DFT results

When He migration by the interstitial mechanism in CoSi [P213] is calculated with PBEsol + harmonic transition-state theory on rescaled r²SCAN geometries and vibrations (remark: not checked against measurements; most of the impurity would be trapped at vacancies, so a measured diffusivity would be lower), the base-10 logarithm of the diffusivity D (m²/s) at 100 °C is -10.7, the base-10 logarithm of the diffusivity D (m²/s) at 400 °C is -9.2, the base-10 logarithm of the diffusivity D (m²/s) at 800 °C is -8.5, the diffusion activation energy Q (from the slope of the Arrhenius plot at 400 °C) is 0.26 eV and the base-10 logarithm of the Arrhenius prefactor for diffusion in m²/s at 400 °C is -7.2.

We ran r²SCAN + harmonic transition-state theory on one oxygen atom introduced into the amorphous NbN structure (mean over cells, no tunneling) (remark: not checked against measurements; a most stable site has a host atom moved to another place, and a lower one may have been missed; a cell of the glass isn't fully settled; the settled glass's own saddles weren't calculated, which makes the barrier unsure; for H in metallic glasses such barriers are mostly above the measured ones; a learned potential made the glass; may be off by several orders of magnitude) and found that its decimal logarithm of diffusivity D in m²·s⁻¹ at T = 25 °C is -53.4, its decimal logarithm of diffusivity D in m²·s⁻¹ at T = 100 °C is -44.1 and its decimal logarithm of diffusivity D in m²·s⁻¹ at T = 400 °C is -27.5.

We ran r²SCAN+rVV10 + harmonic transition-state theory on rescaled r²SCAN geometries and vibrations on He interstitial migration in AlNi [Pm-3m] (remark: not checked against measurements; rough, as the barrier is comparable to kT; most of the impurity would be trapped at vacancies, so a measured diffusivity would be lower) and found that its base-10 logarithm of the diffusivity D (m²/s) at 100 °C is -7.3, its base-10 logarithm of the diffusivity D (m²/s) at 400 °C is -7.1, its base-10 logarithm of the diffusivity D (m²/s) at 800 °C is -7.0, its diffusion activation energy Q (from the slope of the Arrhenius plot at 400 °C) is 0.04 eV and its base-10 logarithm of the Arrhenius prefactor for diffusion in m²/s at 400 °C is -6.8.

We ran r²SCAN + harmonic transition-state theory on C migration by the interstitial mechanism in TiN [Fm-3m] (at rest C takes a site of N and pushes that atom out) (remark: not checked against measurements; a lower path may have been missed; most of the impurity would be trapped at vacancies, so a measured diffusivity would be lower) and found that its base-10 logarithm of the diffusivity D (m²/s) at 100 °C is -33.2, its base-10 logarithm of the diffusivity D (m²/s) at 400 °C is -21.5, its base-10 logarithm of the diffusivity D (m²/s) at 800 °C is -16.1, its diffusion activation energy Q (from the slope of the Arrhenius plot at 400 °C) is 1.94 eV and its base-10 logarithm of the Arrhenius prefactor for diffusion in m²/s at 400 °C is -7.0.

When P interstitial migration in IrSi [Pnma] (at rest P takes a site of Si and pushes that atom out, in the fastest direction, along [010]) is calculated with PBEsol + harmonic transition-state theory on rescaled r²SCAN geometries and vibrations (remark: not checked against measurements; the lowest interstitial has a host atom off its site, which may take a high barrier to reach; in the undisturbed crystal it would dissolve less, bind to vacancies more strongly and perhaps move faster; one saddle of the network is mostly a move of host atoms, with an assumed prefactor; one hop wasn't confirmed by a DFT saddle, so a barrier may be higher; most of the impurity would be trapped at vacancies, so a measured diffusivity would be lower), the base-10 logarithm of the diffusivity D (m²/s) at 100 °C is -22.0, the base-10 logarithm of the diffusivity D (m²/s) at 400 °C is -15.4, the base-10 logarithm of the diffusivity D (m²/s) at 800 °C is -12.5, the diffusion activation energy Q (from the slope of the Arrhenius plot at 400 °C) is 1.08 eV and the base-10 logarithm of the Arrhenius prefactor for diffusion in m²/s at 400 °C is -7.4.

We ran r²SCAN + harmonic transition-state theory on Br interstitial migration in TiSi$_2$ [Cmcm] (at rest Br takes a site of Si and pushes that atom out, in the slowest direction, along [010]) (remark: not checked against measurements; the lowest interstitial has a host atom off its site, which may take a high barrier to reach; the small cell strains the saddle, raising its energy; the barrier for three-dimensional diffusion is at rougher settings; one hop wasn't confirmed by a DFT saddle, so a barrier may be higher; a lower path may have been missed; most of the impurity would be trapped at vacancies, so a measured diffusivity would be lower; reaching this path from the most stable site may cost more) and found that its base-10 logarithm of the diffusivity D (m²/s) at 100 °C is -35.6, its base-10 logarithm of the diffusivity D (m²/s) at 400 °C is -22.8, its base-10 logarithm of the diffusivity D (m²/s) at 800 °C is -16.9, its diffusion activation energy Q (from the slope of the Arrhenius plot at 400 °C) is 2.12 eV and its base-10 logarithm of the Arrhenius prefactor for diffusion in m²/s at 400 °C is -6.9.

We ran r²SCAN + harmonic transition-state theory on B migration by the interstitial mechanism in Au [Fm-3m] (remark: this method missed its lab check on diffusivities) and found that its base-10 logarithm of the diffusivity D (m²/s) at 100 °C is -14.6, its base-10 logarithm of the diffusivity D (m²/s) at 400 °C is -10.8, its base-10 logarithm of the diffusivity D (m²/s) at 800 °C is -9.1, its diffusion activation energy Q (from the slope of the Arrhenius plot at 400 °C) is 0.63 eV and its base-10 logarithm of the Arrhenius prefactor for diffusion in m²/s at 400 °C is -6.1.

When Ar migration by the interstitial mechanism in RhAl [Pm-3m] is calculated with PBEsol + harmonic transition-state theory on rescaled r²SCAN geometries and vibrations (remark: not checked against measurements; the small cell strains the interstitial, raising its energy; the small cell strains the saddle, raising its energy; a lower path may have been missed; most of the impurity would be trapped at vacancies, so a measured diffusivity would be lower), the base-10 logarithm of the diffusivity D (m²/s) at 100 °C is -9.8, the base-10 logarithm of the diffusivity D (m²/s) at 400 °C is -8.6, the base-10 logarithm of the diffusivity D (m²/s) at 800 °C is -8.1, the diffusion activation energy Q (from the slope of the Arrhenius plot at 400 °C) is 0.20 eV and the base-10 logarithm of the Arrhenius prefactor for diffusion in m²/s at 400 °C is -7.1.

When F migration by the interstitial mechanism in WC [P-6m2] (on the way F takes a site of C and pushes that atom out, in the fastest direction, along [001]) is calculated with RPBE + harmonic transition-state theory on rescaled r²SCAN geometries and vibrations (remark: not checked against measurements; a lower path may have been missed; most of the impurity would be trapped at vacancies, so a measured diffusivity would be lower), the base-10 logarithm of the diffusivity D (m²/s) at 100 °C is -49.2, the base-10 logarithm of the diffusivity D (m²/s) at 400 °C is -29.7, the base-10 logarithm of the diffusivity D (m²/s) at 800 °C is -20.6, the diffusion activation energy Q (from the slope of the Arrhenius plot at 400 °C) is 3.24 eV and the base-10 logarithm of the Arrhenius prefactor for diffusion in m²/s at 400 °C is -5.4.

We ran PBEsol + harmonic transition-state theory on rescaled r²SCAN geometries and vibrations on one carbon atom introduced into the amorphous WN structure (mean over cells, no tunneling) (remark: not checked against measurements; a most stable site has a host atom moved to another place, and a lower one may have been missed; a lower path may have been missed; a cell of the glass isn't fully settled; the settled glass's own saddles weren't calculated, which makes the barrier unsure; an unconverged hop may be higher; for H in metallic glasses such barriers are mostly above the measured ones; a learned potential made the glass; may be off by several orders of magnitude) and found that its decimal logarithm of diffusivity D in m²·s⁻¹ at T = 25 °C is -61.3, its decimal logarithm of diffusivity D in m²·s⁻¹ at T = 100 °C is -50.3 and its decimal logarithm of diffusivity D in m²·s⁻¹ at T = 400 °C is -30.8.

When Cl migration by the interstitial mechanism in ZrB2 [P6/mmm] (in the slowest direction, within the (001) plane) is calculated with r²SCAN + harmonic transition-state theory (remark: not checked against measurements; most of the impurity would be trapped at vacancies, so a measured diffusivity would be lower), the base-10 logarithm of the diffusivity D (m²/s) at 100 °C is -22.4, the base-10 logarithm of the diffusivity D (m²/s) at 400 °C is -15.5, the base-10 logarithm of the diffusivity D (m²/s) at 800 °C is -12.3, the diffusion activation energy Q (from the slope of the Arrhenius plot at 400 °C) is 1.15 eV and the base-10 logarithm of the Arrhenius prefactor for diffusion in m²/s at 400 °C is -7.0.

We ran PBEsol + harmonic transition-state theory on rescaled r²SCAN geometries and vibrations on O migration by the interstitial mechanism in ZrN [Fm-3m] (remark: not checked against measurements; most of the impurity would be trapped at vacancies, so a measured diffusivity would be lower) and found that its base-10 logarithm of the diffusivity D (m²/s) at 100 °C is -38.4, its base-10 logarithm of the diffusivity D (m²/s) at 400 °C is -23.8, its base-10 logarithm of the diffusivity D (m²/s) at 800 °C is -17.1, its diffusion activation energy Q (from the slope of the Arrhenius plot at 400 °C) is 2.42 eV and its base-10 logarithm of the Arrhenius prefactor for diffusion in m²/s at 400 °C is -5.7.